{"formula": "GeRu2O5", "sg": "C2/c", "xc": "r2SCAN meta-GGA", "cell volume per atom [A^3/atom]": 10}
{"formula": "CaFeScO4", "sg": "P2_1/c", "xc": "r2SCAN+U", "computed band gap Eg [eV]": 2.5}
{"formula": "CsTiF3", "sg": "Cmcm", "xc": "r2SCAN meta-GGA", "maximum local moment m_max [Bohr magnetons]": 1.16, "μ0M [T]": 0.00, "magnetic energy difference ΔE = E_other − EFM (lowest-energy other order) [meV per magnetic atom]": -180.7}
{"formula": "SrCaAu2As2", "sg": "Pnnm", "xc": "r2SCAN+rVV10", "shear modulus of elasticity [GPa]": 36, "elastic modulus (E) [GPa]": 92}
{"formula": "ZnV3O6", "sg": "Pc", "xc": "r2SCAN+U", "crystal density [g/cm^3]": 5.14, "energy relative to competing phases [meV per atom]": 51}
{"formula": "filled skutterudite Fe4TlSb12", "xc": "r2SCAN meta-GGA", "E_f [eV per atom]": 0.0}
{"formula": "SrLa2MnAl2O9", "sg": "I4/mmm", "xc": "HSE06 hybrid DFT", "HSE06 Young's modulus [GPa]": 333, "modulus of rigidity from HSE06 [GPa]": 136, "elastic bulk modulus [GPa]": 203}
{"formula": "Ba2NdTi3H3O6", "sg": "P6_3/mmc", "xc": "r2SCAN meta-GGA", "cell volume per atom [A^3/atom]": 13}
{"formula": "Ca2NbVO6", "sg": "P2_1/c", "xc": "r2SCAN+U", "bulk modulus [GPa]": 177}
{"formula": "LuInGa2O6", "sg": "Pbca", "xc": "r2SCAN meta-GGA", "computed minimum direct band gap [eV]": 3.04}
{"formula": "YMg3AsP2", "sg": "P6_3mc", "xc": "r2SCAN meta-GGA", "crystal density [g/cm^3]": 3.12, "energy relative to competing phases [meV per atom]": 46, "cohesive energy of the solid [eV per atom]": 3.77}
{"formula": "lithium borocarbide", "sg": "I4_1md", "xc": "r2SCAN meta-GGA", "bulk modulus [GPa]": 202}